MgZr₂Sn in I4/mmm, Mg_Zr× defect, 36-atom supercell | hybrid DFT (HSE06) | mean density of states in a window of roughly ±0.4 eV centred on EF 0.513 states/eV per atom
NaZrS₂ in R3̄m, (112̄0) surface plane, 7.2 Å thick | TM | work function Φ 3.52 eV
MgZn₆O₇ in I4̄m2, Al_Zn defect (site 1 of 3), Al doping level: 8.33% | DFT (PBEsol) | calculated largest eigenvalue gap in the neighborhood of the Fermi level 0.540 eV | calculated energy gap between occupied and unoccupied states 0.000 eV
Ba₃SeTe₂ in P3̄m1 | hybrid DFT (HSE06) | atomic volume 41.2 A^3/atom
LaScZn₂ in P4/mmm, V_Sc× defect, 32-atom supercell | hybrid DFT (HSE06) | mean density of states in a window of roughly ±0.4 eV centred on EF 0.742 states/eV per atom
Li3CuCl4 in R3m, (11-20) surface, 3.8 Å film | HISS | calculated electronic band gap 5.74 eV
Sr₂Bi₂O₅ in P2₁/c, Cd_Bi defect, substituted fraction x = 1/8 | DFT (r2SCAN) | substitutional energy 2.08 eV
TaNbIn in I4mm, neutral Ta vacancy, 27-atom cell | DFT (r2SCAN) | mean density of states in a window of roughly ±0.4 eV centred on EF 0.752 states/eV per atom
InAl₃As₃Sb in Pm, V_As× defect (next to 4 Al), 32-atom supercell | DFT (r2SCAN) | net spin magnetic moment per cell 1 μB | maximum atom-resolved spin moment 0.138 μB
HfSnS4 in C2/c | WC | conduction-band effective mass 0.59 m_e
Ag₅Se in P6̄2m | r2SCAN+rVV10 | mean density of states in a window of roughly ±0.4 eV centred on EF 0.206 states/eV per atom
Au₁₃In₃ in P6̄m2 | DFT (PBEsol) (remark: doubtful) | mean density of states in a window of roughly ±0.4 eV centred on EF 0.291 states/eV per atom
PdPtGe in P63mc | optPBE-vdW | mean density of states in a window of roughly ±0.4 eV centred on EF 0.342 states/eV per atom
Ta₃WC₃ in R3m, (112̄0) surface plane, 4.6 Å thick | r2SCAN+SOC (remark: doubtful: it includes the strain energy of another functional's geometry) | γ_surf 3.27 J/m²
CsKSnF₆ in P3m1 | TPSS | atomic volume 19.2 A^3/atom
ordered Sn₀.₃₇₅Ge₀.₃₁₂₅Si₀.₃₁₂₅ in P3m1, As_Ge defect (site 3 of 5), substituted fraction x = 1/15 | DFT (r2SCAN) | lattice parameter a 4.197 Å | length of lattice vector c 27.61 Å | mean dopant–neighbour distance over the 4 closest atoms 2.669 Å | relative change in mean atomic volume 0.290 %
Ti6CO2 in Pnnm, (001) surface, 8.9 Å film | r2SCAN+D3(BJ)-ATM | mean density of states in a window of roughly ±0.2 eV centred on EF 0.793 states/eV per atom
LiFePb₂O₆, (010)-oriented slab, roughly 8 angstroms thick, using the ordered phase's crystallographic axes | DFT (PBEsol) (remark: not the ground state) | lattice parameter a 6.144 Å | unit-cell edge length b 11.01 Å | ⟨dNN⟩ 1.907 Å | thickness between the outermost atoms 5.970 Å
Cd₃Zn₂S₃Se₂ in Imm2 | DFT (PBEsol) | atomic volume 23.6 A^3/atom
Rb2AuCuTe2, (100) film, about 8 Å thick (on the ordered crystal's own axes), with Tl for the outermost Rb | HISS | calculated smallest direct gap 1.129 eV
Ti₂Ir₉Ni in P4/mmm, V_Ir× defect (site 3 of 4), vs. pure elements, 48 atoms/cell | DFT (PBEsol) | defect formation enthalpy ΔHf 2.83 eV
In₃Se₂S₂ in Imma | hybrid DFT (HSE06) | mean density of states in a window of roughly ±0.4 eV centred on EF 0.274 states/eV per atom
Ta3WRu2 in Imma, (001) surface, 13.4 Å film | PET-OMAD-S (machine-learned potential) | γ_surf 2.96 J/m²
BaSrGeSe₄ in P2₁/m, Bi_Ge defect, substituted fraction x = 1/4 | v2-sregTM | net spin magnetic moment per cell 0.998 μB | maximum atom-resolved spin moment 0.167 μB